Computed values

compound, symmetry, functional, result
Ca3Fe4Si4, I-43m, r²SCAN, crystal density 3.85 g/cm³
skutterudite RhAs3, -, r²SCAN, reflectance at a wavelength of 450 nm 53 %; reflectance at a wavelength of 550 nm 49 %; reflectance at a wavelength of 633 nm 49 %; reflectance at a wavelength of 650 nm 48 %
LaMgCu2Zn2, P-3m1, r²SCAN, interband contribution to ε2 at 0.5 eV 78; interband contribution to ε2 at 0.75 eV 59; interband contribution to ε2 at 1 eV 43; interband contribution to ε2 at 1.25 eV 27; interband contribution to ε2 at 1.5 eV 22; interband contribution to ε2 at 2 eV 12
LiTb5Sn3, P63/mcm, r²SCAN, real part of the dielectric function at 633 nm 2.5; imaginary part of the dielectric function at 633 nm 16